DFT results

transition-state theory on r²SCAN+rVV10 gives a single adatom of Ni at a step of type A (square microfacet) on Au(111) (remark: this method missed its lab check on barriers; the prefactor is assumed, and may be tenfold off; only a scale, as the barrier is under 3 kT) an exchange rate per path for step descent at 25 °C of 1.4e+11 s⁻¹, an exchange rate per path for step descent at 100 °C of 2.3e+11 s⁻¹, an exchange rate per path for step descent at 250 °C of 4.1e+11 s⁻¹ and an exchange rate per path for step descent at 400 °C of 5.7e+11 s⁻¹.